Simulation summary

| Compound | Space group | Case | Functional | Remark | Result |
|---|---|---|---|---|---|
| Al<sub>5</sub>GaFe<sub>6</sub> | Cmmm, no. 65 | FM ordering | vdW-DF-C09 | - | density of states within about 0.4 eV of the Fermi level 1.124 states/eV per atom; spin polarisation near the Fermi level -57.33 %; largest spin moment on one atom 0.833 μB |
| InBi2Te4 | R-3m | R-3m order with 40% unlike pairs | rev-vdW-DF2 | - | density of states within about 0.4 eV of the Fermi level 0.331 states/eV per atom |
| Re<sub>6</sub>Fe<sub>7</sub> | R-3m, no. 166 | - | mBEEF | - | density of states within about 0.4 eV of the Fermi level 0.927 states/eV per atom; spin polarisation near the Fermi level -1.64 %; largest spin moment on one atom 1.615 μB |
| VGaMn<sub>3</sub>Se<sub>8</sub> | R3m, no. 160 | - | r2SCAN | doubtful | density of states within about 0.4 eV of the Fermi level 0.290 states/eV per atom; spin polarisation near the Fermi level 39.68 %; largest spin moment on one atom 3.005 μB |
| Co<sub>2</sub>C | Pbcn, no. 60 | - | LDA | - | density of states within about 0.4 eV of the Fermi level 1.043 states/eV per atom |
| Ca8Zn6CdIn | Cmmm | - | r2SCAN | - | density of states within about 0.4 eV of the Fermi level 0.604 states/eV per atom |
| HgCu<sub>2</sub>GeTe<sub>4</sub> | Ama2, no. 40 | - | LDA | - | density of states within about 0.4 eV of the Fermi level 0.408 states/eV per atom |
| Ni<sub>7</sub>PtCoPd<sub>3</sub> | Pmm2, no. 25 | - | MS-B86bl | - | density of states within about 0.4 eV of the Fermi level 1.062 states/eV per atom; spin polarisation near the Fermi level -67.25 %; largest spin moment on one atom 2.046 μB |
| RhHf | Pmma, no. 51 | lattice fixed to that of NbRh | SOGGA | - | density of states within about 0.4 eV of the Fermi level 0.664 states/eV per atom |
| ReMo3SSe7 | Pm | - | rev-vdW-DF2 | - | density of states within about 0.4 eV of the Fermi level 0.233 states/eV per atom |
| ZrHf<sub>3</sub>Se<sub>3</sub>Te<sub>5</sub> | P3m1, no. 156 | 4 GPa | LDA | - | density of states within about 0.4 eV of the Fermi level 0.283 states/eV per atom |
| TiHf<sub>3</sub>C<sub>2</sub>S<sub>2</sub> | P-6m2, no. 187 | - | TASK | - | density of states within about 0.4 eV of the Fermi level 0.221 states/eV per atom |
| W3ZrS6Te2 | Imm2 | -2% uniaxial strain along [001] | HSE06+D3(BJ) | - | density of states within about 0.4 eV of the Fermi level 0.248 states/eV per atom; energy relative to the unstrained cell 5.051 meV/atom; uniaxial stress, positive in tension -4.239 GPa |
| GaFe<sub>2</sub>C | P-6m2, no. 187 | - | PBEsol | - | density of states within about 0.4 eV of the Fermi level 0.678 states/eV per atom; shear modulus (Hill average) 77.11 GPa; Young's modulus (Hill average) 205.7 GPa; elastic constant C11 296.6 GPa; elastic constant C12 163.6 GPa; elastic constant C13 152.0 GPa |
| Ni<sub>3</sub>Fe<sub>8</sub>Mn | Pmmm, no. 47 | lattice fixed to that of MnFe<sub>8</sub>Pd<sub>3</sub> | r2SCAN | - | density of states within about 0.4 eV of the Fermi level 0.730 states/eV per atom; spin polarisation near the Fermi level -59.33 %; largest spin moment on one atom 3.836 μB |
| Zn<sub>12</sub>AuPtSr<sub>2</sub> | I4/mmm, no. 139 | - | PBEsol | - | density of states within about 0.4 eV of the Fermi level 0.443 states/eV per atom |
| As<sub>8</sub>Te<sub>3</sub> | R-3m, no. 166 | (0001) biaxial strain, ε = -4.5% | r2SCAN | - | density of states within about 0.4 eV of the Fermi level 0.264 states/eV per atom |
| CrTa4ZrB6 | P2/m | - | WC | - | density of states within about 0.4 eV of the Fermi level 0.298 states/eV per atom |
| Al<sub>6</sub>PtCo<sub>3</sub>Ru<sub>2</sub> | P4/mmm, no. 123 | - | HISS | - | density of states within about 0.4 eV of the Fermi level 0.232 states/eV per atom; spin polarisation near the Fermi level -7.52 %; largest spin moment on one atom 1.780 μB |
| Sn<sub>3</sub>Nb<sub>2</sub>S<sub>3</sub>Se<sub>7</sub> | P3m1, no. 156 | - | r²SCAN+rVV10 | - | density of states within about 0.4 eV of the Fermi level 0.299 states/eV per atom |
| BiPd<sub>4</sub>InSb<sub>2</sub> | Cm, no. 8 | ordered, space group Imm2 | r2SCAN | - | density of states within about 0.4 eV of the Fermi level 0.438 states/eV per atom |
| Ge5Se7 | C2/m | - | r2SCAN | doubtful | density of states within about 0.4 eV of the Fermi level 0.247 states/eV per atom |
| ReMo3O12 | Im-3m | - | r2SCAN | - | density of states within about 0.4 eV of the Fermi level 0.123 states/eV per atom |
| Al<sub>3</sub>PtIrMo<sub>3</sub> | R3, no. 146 | - | HSE03 | - | density of states within about 0.4 eV of the Fermi level 0.659 states/eV per atom |
| In4SeS | R-3m | at 2 GPa | OFR2 | - | density of states within about 0.4 eV of the Fermi level 0.341 states/eV per atom |
| orthorhombic Re<sub>2</sub>U | - | - | OFR2 | - | density of states within about 0.4 eV of the Fermi level 1.605 states/eV per atom |
| Ni<sub>2</sub>La<sub>3</sub>N<sub>6</sub> | I4/mmm, no. 139 | - | LDA | not the ground state; doubtful | density of states within about 0.4 eV of the Fermi level 0.936 states/eV per atom |
| Ge<sub>2</sub>Sb<sub>2</sub>Se<sub>5</sub> | P-3m1, no. 164 | P-3m1-type order, 14% pairs of dissimilar atoms | r²SCAN+rVV10 | - | density of states within about 0.4 eV of the Fermi level 0.181 states/eV per atom; energy relative to the P-3m1 order with 29% unlike pairs 17.96 meV/atom |
| Sn<sub>2</sub>In<sub>3</sub>AlMn<sub>6</sub>Zr | P-6m2, no. 187 | FM ordering | MS-PBEl | - | density of states within about 0.4 eV of the Fermi level 0.733 states/eV per atom; spin polarisation near the Fermi level -39.63 %; largest spin moment on one atom 2.648 μB |
| Nb4AlC3 | P63/mmc | - | r2SCAN | - | density of states within about 0.4 eV of the Fermi level 0.312 states/eV per atom |
| Mo3InO9 | P6mm | +1.2% uniaxial strain along [0001] | vdW-DF-cx | - | density of states within about 0.4 eV of the Fermi level 0.327 states/eV per atom; spin polarisation near the Fermi level 8.07 %; largest spin moment on one atom 0.119 μB |
| Al<sub>4</sub>CoLu | Cmcm, no. 63 | - | PBEsol+SOC | - | density of states within about 0.4 eV of the Fermi level 0.382 states/eV per atom |